Calculated properties

rutile SnO2(110) hydroxylated to 4.7 terminal OH and 4.7 bridging OH per nm², Cl atom (in Cl3Ti; bonded to Ti; accepting 2 H bonds from O) of the adsorbed product of the step O-H* + TiCl4 → O-TiCl3* + HCl, surface coverage 0.78 nm⁻² by HSE06 ΔSCF on r2SCAN+rVV10 geometries (remark: its lab check passed, but had no case like this; the product may have lower forms) -> Cl 2p3/2 BE (vs. E_vac of the adsorbate-free surface, one-point calibration to experiment) 203.80 eV
amorphous Al2O3 on the (001) surface of bixbyite In2O3, added Cl atom (bonded to 4 In at 2.43 to 2.79 Å; 2.5 Å into the bixbyite In2O3 from the interface) at an O vacancy with added Cl (charge +1; 2.5 Å into the bixbyite In2O3 from the interface) in a stack by r2SCAN ΔSCF on HSE06 geometries (remark: atoms' shifts narrowly missed their lab check; one small model of the interface; includes a wider rearrangement of the stack) -> core-level Cl 2p3/2 binding energy (from the valence band maximum of bixbyite In2O3, calibrated to one measured line) 197.71 eV
clean Rh(111) surface, Cl atom (in Cl3MoO; bonded to Mo, and to Rh of the surface; one of 2 alike) of the adsorbed product of the step MoOCl4 → MoOCl3* + Cl*, surface coverage 1.01 nm⁻² by RPBE ΔSCF on r2SCAN+rVV10 geometries (remark: its lab check passed, but had no case like this; the product may have lower forms) -> Cl 2p3/2 binding energy (referenced to the Fermi level, calibrated to one measured line) 198.48 eV
pristine TiN (100) facet, Cl atom (in C2H6ClSi; bonded to Si, and to Ti of the surface) of reacted SiMe2Cl2 (split into C2H6ClSi (on Ti) and Cl (on Ti)), surface coverage 0.86 nm⁻² by RPBE ΔSCF on r2SCAN+rVV10 geometries (remark: its lab check passed, but had no case like this; other products may be lower) -> Cl 2p3/2 binding energy (referenced to the Fermi level, calibrated to one measured line) 199.51 eV